r2SCAN+rVV10 predicts that C5H8N2O (P-1, #2) has a mean Bader basin volume (C) of 8.0 Å³, a mean Bader basin volume (H) of 5.2 Å³, a mean Bader basin volume (O) of 16.2 Å³ and a mean Bader basin volume (N) of 19.4 Å³.
r2SCAN+U gives NpEuO4 (C2/c, #15) a mean Bader basin volume (Eu) of 14.3 Å³, a mean Bader basin volume (Np) of 15.0 Å³ and a mean Bader basin volume (O) of 12.8 Å³.
r2SCAN meta-GGA gives In3AuSr3Ge2 (P-62m, #189) a mean Bader basin volume (Sr) of 19.6 Å³, a mean Bader basin volume (Au) of 30.0 Å³, a mean Bader basin volume (In) of 26.6 Å³ and a mean Bader basin volume (Ge) of 33.1 Å³.
r2SCAN+rVV10 predicts that Pt2Ba2Sb (C2/c, #15) has a mean Bader basin volume (Ba) of 25.4 Å³, a mean Bader basin volume (Pt) of 26.7 Å³ and a mean Bader basin volume (Sb) of 29.9 Å³.
r2SCAN meta-GGA gives Ca2MgAl3 (R-3m) a mean Bader basin volume (Ca) of 15.4 Å³, a mean Bader basin volume (Mg) of 8.9 Å³ and a mean Bader basin volume (Al) of 32.0 Å³.
r2SCAN meta-GGA predicts that Fe5AlSi4 (P4/mmm) has a mean Bader basin volume (Fe) of 12.1 Å³, a mean Bader basin volume (Al) of 4.6 Å³ and a mean Bader basin volume (Si) of 9.7 Å³.
r2SCAN meta-GGA predicts that Cs3LiIrO4 (C2/c) has a mean Bader basin volume (Cs) of 32.4 Å³, a mean Bader basin volume (Li) of 3.0 Å³, a mean Bader basin volume (Ir) of 19.6 Å³ and a mean Bader basin volume (O) of 16.3 Å³.
r2SCAN meta-GGA predicts that InSbO4 (P21/c) has a mean Bader basin volume (In) of 11.6 Å³, a mean Bader basin volume (Sb) of 8.9 Å³ and a mean Bader basin volume (O) of 12.8 Å³.